Simulation summary

r2SCAN gives Ca1 O10 Si3 Y2 [P-1, no. 2] an elastic constant (C44) of 42.1 GPa, an elastic constant (C55) of 23.4 GPa, an elastic constant (C66) of 38.0 GPa, an elastic constant (C14) of -4.1 GPa, an elastic constant (C15) of 5.3 GPa and an elastic constant (C16) of -10.9 GPa.
r2SCAN+rVV10 gives Ga1 Sb2 Sm1 [C222_1, no. 20] an elastic constant (C11) of 123 GPa, an elastic constant (C12) of 34.5 GPa, an elastic constant (C13) of 62.1 GPa, an elastic constant (C22) of 118 GPa, an elastic constant (C23) of 34.7 GPa and an elastic constant (C33) of 123 GPa.
r2SCAN predicts that Ag3 Mg1 Sc2 [P4/mmm, no. 123] has an elastic constant (C11) of 100 GPa, an elastic constant (C12) of 67.8 GPa, an elastic constant (C13) of 70.5 GPa, an elastic constant (C33) of 105 GPa, an elastic constant (C44) of 47.6 GPa and an elastic constant (C66) of 54.2 GPa.
r2SCAN predicts that FeGa2Se3S [P1] has an elastic constant (C24) of 2.5 GPa, an elastic constant (C25) of -0.1 GPa, an elastic constant (C26) of -2.5 GPa, an elastic constant (C34) of 2.4 GPa, an elastic constant (C35) of 2.8 GPa and an elastic constant (C36) of -1.1 GPa.
r2SCAN predicts that Au2 Ca1 Sn2 [C2/m, no. 12] has an elastic constant (C44) of 26.2 GPa, an elastic constant (C55) of 19.9 GPa, an elastic constant (C66) of 12.6 GPa, an elastic constant (C15) of -2.5 GPa, an elastic constant (C25) of 3.0 GPa and an elastic constant (C35) of -20.3 GPa.
r2SCAN predicts that In1 Zn2 Zr2 [Cmmm, no. 65] has an elastic constant (C44) of 69.4 GPa, an elastic constant (C55) of 88.2 GPa and an elastic constant (C66) of 86.0 GPa.
r2SCAN gives SrCaCu [C2/m] an elastic constant (C44) of 15.3 GPa, an elastic constant (C55) of 12.5 GPa, an elastic constant (C66) of 13.7 GPa, an elastic constant (C15) of -1.9 GPa, an elastic constant (C25) of 0.2 GPa and an elastic constant (C35) of 8.0 GPa.
r2SCAN+rVV10 predicts that F2 N2 O4 Xe1 [P-1, no. 2] has an elastic constant (C44) of 11.7 GPa, an elastic constant (C55) of 11.3 GPa, an elastic constant (C66) of 10.1 GPa, an elastic constant (C14) of -3.8 GPa, an elastic constant (C15) of -3.5 GPa and an elastic constant (C16) of 3.5 GPa.